With LDA, we obtain for a neutral La vacancy (site 1 of 2) in La8Sn5Te (I-4) (28-atom cell, from the pure elements) (remark: doubtful: it includes the strain energy of another functional's geometry) a formation energy of 2.58 eV. Calculations on a neutral vacancy on the Ti sublattice (VTi) (next to 8 Ge and 4 Ti) in orthorhombic ordered Hf<sub>0.25</sub>Ti<sub>0.75</sub>Ge (Pmmm) (32 atoms per supercell, pure elements as reference) with PET-MAD-S 1.6 (machine-learned potential) yield a formation energy of 1.79 eV. With r2SCAN, we obtain for a neutral B-on-Cl antisite defect (BCl) (4-fold site) in monoclinic Sc<sub>4</sub>BBrCl<sub>4</sub> (C2/m) (30 atoms per supercell, pure elements as reference) a formation energy of 5.23 eV. With PBEsol, we obtain for a neutral vacancy on the Ti sublattice (VTi) in tetragonal CuRh<sub>9</sub>Ti<sub>2</sub> (P4/mmm) (48 atoms per supercell, pure elements as reference) a formation energy of 4.94 eV. With HSE06, we obtain for neutral O in an interstitial position (O<sub>i</sub>) in tetragonal ordered Mg<sub>0.25</sub>Cd<sub>0.75</sub>Te (I-42m) (40 atoms per supercell, pure elements as reference) (remark: doubtful: it includes the strain energy of another functional's geometry) a formation energy of -0.77 eV. With PET-OMat-S (machine-learned potential), we obtain for a neutral vacancy on the Ta sublattice (VTa) in tetragonal CoTa<sub>4</sub>Si (I422) (24 atoms per supercell, pure elements as reference) a formation energy of 3.45 eV. With PET-OMAD-S (machine-learned potential), we obtain for neutral H in an interstitial position (H<sub>i</sub>) in cubic InZnCaBa (F-43m) (32 atoms per supercell, pure elements as reference) (remark: doubtful) a formation energy of -0.28 eV. Calculations on a neutral V-on-Mn antisite in a sheet of VMn3Te8 (36-atom cell, from the pure elements) with r2SCAN+rVV10 (remark: doubtful: it includes the strain energy of another functional's geometry) yield a formation energy of -0.24 eV. Calculations on a neutral Sb-on-P antisite defect (SbP) (site 4 of 4) in monoclinic ordered GaP<sub>0.8</sub>Sb<sub>0.2</sub> (Cm) (30 atoms per supercell, pure elements as reference) with r2SCAN yield a formation energy of 0.81 eV. Calculations on neutral H in an interstitial position (H<sub>i</sub>) in trigonal Ag<sub>3</sub>RbTe<sub>2</sub> (P-3m1) (36 atoms per supercell, pure elements as reference) with r2SCAN+rVV10 (remark: doubtful: it includes the strain energy of another functional's geometry) yield a formation energy of 1.25 eV. Calculations on a neutral vacancy on the Ni sublattice (VNi) (5-fold site) in hexagonal Ni<sub>5</sub>Si<sub>3</sub> (P6<sub>3</sub>/mcm) (32-atom simulation cell, Ni-rich chemical potentials) with BEEF-vdW (remark: doubtful: it includes the strain energy of another functional's geometry) yield a formation energy of 1.14 eV. With PBEsol, we obtain for a neutral vacancy on the N sublattice (VN) in cubic FeMgCs<sub>2</sub>C<sub>6</sub>N<sub>6</sub> (Fm-3m) (32 atoms per supercell, pure elements as reference) a formation energy of 5.37 eV. Calculations on a neutral W interstitial in W2TiMoSe8 (Pmm2) (24-atom cell, from the pure elements) with rVV10 (remark: doubtful: the cells may differ in a second way, such as a distortion that only some of them made, so their differences needn't come from the stated change) yield a formation energy of 2.73 eV. Calculations on a neutral O vacancy in AgCu3V4O12 (Im-3) (40-atom cell, from the pure elements) with PBEsol yield a formation energy of 3.23 eV. Calculations on a neutral vacancy on the S sublattice (VS) (site 1 of 3) in monoclinic Zn<sub>6</sub>S<sub>3</sub>Se<sub>2</sub>Te (Cm) (36 atoms per supercell, pure elements as reference) with LDA (remark: doubtful: it includes the strain energy of another functional's geometry) yield a formation energy of 4.35 eV. With PBEsol, we obtain for a neutral Os interstitial in La6OsI10 (P-1) (34-atom cell, from the pure elements) (remark: doubtful) a formation energy of 2.37 eV. Calculations on a neutral Sc-on-Pd antisite (next to 8 Pd and 4 Sc) in LaScPd6 (P4/mmm) (32-atom cell, from the pure elements) with OFR2 (remark: doubtful: it includes the strain energy of another functional's geometry) yield a formation energy of -0.95 eV. Calculations on a neutral Ir-on-W antisite (site 3 of 5) in W5MoIr5Cu (Pm) (24-atom cell, from the pure elements) with optB86b-vdW (remark: doubtful: it includes the strain energy of another functional's geometry) yield a formation energy of -0.14 eV. With optB88-vdW, we obtain for a neutral vacancy on the Hf sublattice (VHf) (next to 2 S and 4 Se) in a sheet of TaHf<sub>2</sub>SSe<sub>5</sub> (27 atoms per supercell, pure elements as reference) (remark: doubtful: it includes the strain energy of another functional's geometry) a formation energy of 5.08 eV. Calculations on a neutral vacancy on the Hf sublattice (VHf) (site 1 of 4) in trigonal ordered HfS<sub>0.75</sub>Se<sub>0.75</sub>Te<sub>0.5</sub> (P3m1) (36 atoms per supercell, pure elements as reference) with rev-vdW-DF2 yield a formation energy of 7.07 eV. Calculations on a neutral Se-on-S antisite defect (SeS) in trigonal Sr<sub>3</sub>SSe<sub>2</sub> (P-3m1) (24 atoms per supercell, pure elements as reference) with rev-vdW-DF2 (remark: doubtful: it includes the strain energy of another functional's geometry) yield a formation energy of 0.47 eV. Calculations on a neutral vacancy on the F sublattice (VF) (11-fold site) in orthorhombic Pb<sub>4</sub>F<sub>7</sub>I (Cmcm) (24 atoms per supercell, pure elements as reference) with optB88-vdW yield a formation energy of 5.35 eV. With PBEsol, we obtain for a neutral vacancy on the N sublattice (VN) (next to 1 Nb, 1 Ta and 4 Ti) in tetragonal Nb<sub>2</sub>TaTiN<sub>4</sub> (P4mm) (32 atoms per supercell, pure elements as reference) a formation energy of 2.60 eV. With HSE06, we obtain for a neutral vacancy on the Li sublattice (VLi) (site 2 of 2) in monoclinic ThCaLi<sub>2</sub>Te<sub>4</sub> (P2/m) (32 atoms per supercell, pure elements as reference) (remark: doubtful: it includes the strain energy of another functional's geometry) a formation energy of 3.04 eV. Calculations on neutral interstitial Te (Te<sub>i</sub>) in tetragonal titanium monotelluride (I4<sub>1</sub>md) (36-atom simulation cell, Te-rich chemical potentials) with PBEsol yield a formation energy of 5.41 eV. With r2SCAN+rVV10, we obtain for a neutral Pd-on-Al antisite in Pd4In3Al (R3) (32-atom cell, from the pure elements) (remark: doubtful) a formation energy of 1.51 eV. With r2SCAN, we obtain for a neutral S-on-Pb antisite defect (SPb) (next to 5 S and 1 Se) in rhombohedral Pb<sub>7</sub>S<sub>6</sub>Se (R-3) (28 atoms per supercell, pure elements as reference) (remark: doubtful) a formation energy of 2.54 eV. Calculations on a neutral vacancy on the Ti sublattice (VTi) in cubic Ti<sub>2</sub>NaO<sub>4</sub> (Fd-3m) (28 atoms per supercell, pure elements as reference) with PBEsol yield a formation energy of 3.40 eV. With GAM, we obtain for a neutral Ti vacancy in TiMo2Si2C5 (R3m) (40-atom cell, from the pure elements) (remark: doubtful: it includes the strain energy of another functional's geometry) a formation energy of 3.54 eV. Calculations on a neutral Ag vacancy in L11 PdAg (R-3m) (32-atom cell, Pd-rich) with r2SCAN+D3(BJ)-ATM+SOC (remark: doubtful: it includes the strain energy of another functional's geometry) yield a formation energy of 1.21 eV. Calculations on a neutral vacancy on the S sublattice (VS) (site 5 of 5) in monoclinic Zn<sub>5</sub>MgS<sub>5</sub>Se (Pm) (24 atoms per supercell, pure elements as reference) with LDA yield a formation energy of 3.93 eV. With PBEsol, we obtain for a neutral La vacancy (14-fold site) in La9In3C2 (P-3m1) (28-atom cell, from the pure elements) a formation energy of 2.34 eV.